Simulation summary

| Crystal | Space group | Case | Theory | Remark | Isotropic hyperfine constant a(²⁵Mg) [MHz] | Anisotropic ²⁵Mg hyperfine coupling constant b (A∥ = a + 2b) [MHz] |
|---|---|---|---|---|---|---|
| magnesium oxide (MgO) | Fm-3m, no. 225 | V(Mg)–Sc(Mg), charge +2, spin 3/2, about C2v symmetry, nucleus: Mg with 6 O at 2.01 to 2.24 Å, 2.24 Å from the atom with the most spin, mean of 2 alike | r²SCAN on HSE06 geometries | the isotropic part lacks core polarization | 1.51 | -0.21 |